First-principles data

| Formula | System | Theory | Remark | Result |
|---|---|---|---|---|
| an isolated pair of neutral Al and Re atoms | lowest electronic state found, relative to the separate atoms | scalar-relativistic Hartree-Fock | not checked against measurements; lacks spin-orbit coupling, which matters here | pair potential V(r) at r = 0.9 Å 184.5 eV; pair potential V(r) at r = 1 Å 119.4 eV; pair potential V(r) at r = 1.1 Å 77.63 eV; pair potential V(r) at r = 1.2 Å 51.27 eV; pair potential V(r) at r = 1.3 Å 34.34 eV; pair potential V(r) at r = 1.4 Å 22.90 eV |
| isolated neutral Co–Ni atom pair | zero of energy at infinitely separated atoms, lowest electronic state obtained | scalar-relativistic r²SCAN | not checked against measurements; r2SCAN's free Co atom has a configuration that isn't the lowest in CCSD(T) | pair potential V(r) at r = 0.8 Å 196.9 eV; pair potential V(r) at r = 0.9 Å 117.9 eV; pair potential V(r) at r = 1 Å 69.54 eV; pair potential V(r) at r = 1.1 Å 40.29 eV; pair potential V(r) at r = 1.2 Å 23.32 eV; pair potential V(r) at r = 1.3 Å 13.29 eV |
| isolated neutral F–Rb atom pair | zero of energy at infinitely separated atoms, lowest electronic state obtained | scalar-relativistic LDA | not checked against measurements | pair potential V(r) at r = 0.15 Å 10991.5 eV; pair potential V(r) at r = 0.2 Å 6418.6 eV; pair potential V(r) at r = 0.25 Å 4088.8 eV; pair potential V(r) at r = 0.3 Å 2690.1 eV; pair potential V(r) at r = 0.35 Å 1830.1 eV; pair potential V(r) at r = 0.4 Å 1286.3 eV |
| an isolated pair of neutral He and In atoms | lowest electronic state found, relative to the separate atoms | scalar-relativistic ωB97M-V | not checked against measurements | pair potential V(r) at r = 0.7 Å 83.71 eV; pair potential V(r) at r = 0.8 Å 54.02 eV; pair potential V(r) at r = 0.9 Å 35.11 eV; pair potential V(r) at r = 1 Å 22.93 eV; pair potential V(r) at r = 1.1 Å 15.11 eV; pair potential V(r) at r = 1.2 Å 10.09 eV |
| an isolated pair of neutral Ni and Se atoms | lowest electronic state found, relative to the separate atoms | scalar-relativistic LDA | not checked against measurements | pair potential V(r) at r = 0.6 Å 829.2 eV; pair potential V(r) at r = 0.7 Å 478.4 eV; pair potential V(r) at r = 0.8 Å 280.5 eV; pair potential V(r) at r = 0.9 Å 161.4 eV; pair potential V(r) at r = 1 Å 94.04 eV; pair potential V(r) at r = 1.1 Å 55.48 eV |
| isolated neutral Rh–Au atom pair | zero of energy at infinitely separated atoms, lowest electronic state obtained | scalar-relativistic Hartree-Fock | not checked against measurements | pair potential V(r) at r = 0.4 Å 7995.6 eV; pair potential V(r) at r = 0.45 Å 5554.4 eV; pair potential V(r) at r = 0.5 Å 3965.1 eV; pair potential V(r) at r = 0.6 Å 2176.5 eV; pair potential V(r) at r = 0.7 Å 1255.5 eV; pair potential V(r) at r = 0.8 Å 734.2 eV |
| isolated neutral Si–Cr atom pair | zero of energy at infinitely separated atoms, lowest electronic state obtained | scalar-relativistic Hartree-Fock | not checked against measurements | pair potential V(r) at r = 0.45 Å 962.7 eV; pair potential V(r) at r = 0.5 Å 717.3 eV; pair potential V(r) at r = 0.6 Å 429.2 eV; pair potential V(r) at r = 0.7 Å 272.6 eV; pair potential V(r) at r = 0.8 Å 174.6 eV; pair potential V(r) at r = 0.9 Å 108.7 eV |
| isolated neutral Zr–Ag atom pair | zero of energy at infinitely separated atoms, lowest electronic state obtained | scalar-relativistic Hartree-Fock | not checked against measurements | pair potential V(r) at r = 0.7 Å 935.1 eV; pair potential V(r) at r = 0.8 Å 555.3 eV; pair potential V(r) at r = 0.9 Å 332.3 eV; pair potential V(r) at r = 1 Å 204.6 eV; pair potential V(r) at r = 1.1 Å 129.7 eV; pair potential V(r) at r = 1.2 Å 84.20 eV |
| an isolated pair of neutral Co and Tl atoms | lowest electronic state found, relative to the separate atoms | scalar-relativistic Hartree-Fock | not checked against measurements | pair potential V(r) at r = 0.35 Å 7775.6 eV; pair potential V(r) at r = 0.4 Å 5301.3 eV; pair potential V(r) at r = 0.45 Å 3744.7 eV; pair potential V(r) at r = 0.5 Å 2707.2 eV; pair potential V(r) at r = 0.6 Å 1445.2 eV; pair potential V(r) at r = 0.7 Å 802.5 eV |
| isolated neutral Nb–Ta atom pair | zero of energy at infinitely separated atoms, lowest electronic state obtained | scalar-relativistic Hartree-Fock | not checked against measurements; lacks spin-orbit coupling, which matters here | pair potential V(r) at r = 1.1 Å 134.1 eV; pair potential V(r) at r = 1.2 Å 82.98 eV; pair potential V(r) at r = 1.3 Å 51.40 eV; pair potential V(r) at r = 1.4 Å 31.77 eV; pair potential V(r) at r = 1.5 Å 19.44 eV; pair potential V(r) at r = 1.6 Å 11.76 eV |
| isolated neutral Si–Hf atom pair | zero of energy at infinitely separated atoms, lowest electronic state obtained | scalar-relativistic MP2 | not checked against measurements; lacks spin-orbit coupling, which matters here | pair potential V(r) at r = 0.9 Å 184.1 eV; pair potential V(r) at r = 1 Å 117.5 eV; pair potential V(r) at r = 1.1 Å 75.11 eV; pair potential V(r) at r = 1.2 Å 47.78 eV; pair potential V(r) at r = 1.3 Å 30.36 eV; pair potential V(r) at r = 1.4 Å 19.11 eV |
| isolated neutral Mn–Mo atom pair | zero of energy at infinitely separated atoms, lowest electronic state obtained | scalar-relativistic MP2 | not checked against measurements | pair potential V(r) at r = 2.2 Å 0.334 eV |
| isolated neutral Na–S atom pair | zero of energy at infinitely separated atoms, lowest electronic state obtained | scalar-relativistic MP2 | not checked against measurements | pair potential V(r) at r = 0.9 Å 62.89 eV; pair potential V(r) at r = 1 Å 41.56 eV; pair potential V(r) at r = 1.1 Å 28.43 eV; pair potential V(r) at r = 1.2 Å 19.89 eV; pair potential V(r) at r = 1.3 Å 13.96 eV; pair potential V(r) at r = 1.4 Å 9.540 eV |
| isolated neutral C–Si atom pair | zero of energy at infinitely separated atoms, lowest electronic state obtained | scalar-relativistic LDA | not checked against measurements | pair potential V(r) at r = 1.3 Å -0.928 eV; pair potential V(r) at r = 1.4 Å -3.178 eV; pair potential V(r) at r = 1.5 Å -4.537 eV |
| isolated neutral Zn–Zr atom pair | zero of energy at infinitely separated atoms, lowest electronic state obtained | scalar-relativistic MP2 | not checked against measurements; less sure, as one determinant describes the pair poorly | pair potential V(r) at r = 1.8 Å 5.430 eV; pair potential V(r) at r = 2 Å 2.393 eV |
| isolated neutral Be–Na atom pair | zero of energy at infinitely separated atoms, lowest electronic state obtained | scalar-relativistic ωB97M-V | not checked against measurements | pair potential V(r) at r = 1.2 Å 8.927 eV; pair potential V(r) at r = 1.3 Å 7.020 eV; pair potential V(r) at r = 1.4 Å 5.583 eV; pair potential V(r) at r = 1.5 Å 4.441 eV; pair potential V(r) at r = 1.6 Å 3.512 eV; pair potential V(r) at r = 1.8 Å 2.162 eV |
| isolated neutral P–Pt atom pair | zero of energy at infinitely separated atoms, lowest electronic state obtained | scalar-relativistic Hartree-Fock | not checked against measurements; lacks spin-orbit coupling, which matters here | pair potential V(r) at r = 1.6 Å 5.474 eV; pair potential V(r) at r = 1.8 Å 0.934 eV; pair potential V(r) at r = 2 Å -0.413 eV |
| an isolated pair of neutral Cr and Ga atoms | lowest electronic state found, relative to the separate atoms | scalar-relativistic LDA | not checked against measurements | pair potential V(r) at r = 1.2 Å 36.75 eV; pair potential V(r) at r = 1.3 Å 23.11 eV; pair potential V(r) at r = 1.4 Å 14.51 eV; pair potential V(r) at r = 1.5 Å 9.028 eV; pair potential V(r) at r = 1.6 Å 5.521 eV; pair potential V(r) at r = 1.8 Å 1.349 eV |
| an isolated pair of neutral O and Mn atoms | lowest electronic state found, relative to the separate atoms | scalar-relativistic r²SCAN | not checked against measurements | pair potential V(r) at r = 0.4 Å 831.9 eV; pair potential V(r) at r = 0.45 Å 597.0 eV; pair potential V(r) at r = 0.5 Å 423.4 eV; pair potential V(r) at r = 0.6 Å 214.9 eV; pair potential V(r) at r = 0.7 Å 113.6 eV; pair potential V(r) at r = 0.8 Å 62.56 eV |
| isolated neutral Si–Sn atom pair | zero of energy at infinitely separated atoms, lowest electronic state obtained | scalar-relativistic MP2 | not checked against measurements | pair potential V(r) at r = 0.7 Å 472.2 eV; pair potential V(r) at r = 0.8 Å 286.3 eV; pair potential V(r) at r = 0.9 Å 174.7 eV; pair potential V(r) at r = 1 Å 109.4 eV; pair potential V(r) at r = 1.1 Å 70.26 eV; pair potential V(r) at r = 1.2 Å 45.95 eV |
| isolated neutral B–Cd atom pair | zero of energy at infinitely separated atoms, lowest electronic state obtained | scalar-relativistic CCSD(T) | not checked against measurements | pair potential V(r) at r = 0.125 Å 10927.3 eV; pair potential V(r) at r = 0.15 Å 7947.8 eV; pair potential V(r) at r = 0.2 Å 4707.0 eV; pair potential V(r) at r = 0.25 Å 2978.1 eV; pair potential V(r) at r = 0.3 Å 1956.6 eV; pair potential V(r) at r = 0.35 Å 1335.9 eV |
| isolated neutral As–Rh atom pair | zero of energy at infinitely separated atoms, lowest electronic state obtained | scalar-relativistic ωB97M-V | not checked against measurements | pair potential V(r) at r = 0.7 Å 684.6 eV; pair potential V(r) at r = 0.8 Å 420.2 eV; pair potential V(r) at r = 0.9 Å 263.9 eV; pair potential V(r) at r = 1 Å 165.8 eV; pair potential V(r) at r = 1.1 Å 102.5 eV; pair potential V(r) at r = 1.2 Å 62.42 eV |
| isolated neutral Ga–Tc atom pair | zero of energy at infinitely separated atoms, lowest electronic state obtained | scalar-relativistic Hartree-Fock | not checked against measurements | pair potential V(r) at r = 0.7 Å 607.8 eV; pair potential V(r) at r = 0.8 Å 363.4 eV; pair potential V(r) at r = 0.9 Å 228.4 eV; pair potential V(r) at r = 1 Å 147.4 eV; pair potential V(r) at r = 1.1 Å 96.40 eV; pair potential V(r) at r = 1.2 Å 63.98 eV |
| isolated neutral Mg–Y atom pair | zero of energy at infinitely separated atoms, lowest electronic state obtained | scalar-relativistic ωB97M-V | not checked against measurements | pair potential V(r) at r = 1.1 Å 69.56 eV; pair potential V(r) at r = 1.2 Å 48.83 eV; pair potential V(r) at r = 1.3 Å 34.19 eV; pair potential V(r) at r = 1.4 Å 24.22 eV; pair potential V(r) at r = 1.5 Å 17.29 eV; pair potential V(r) at r = 1.6 Å 12.61 eV |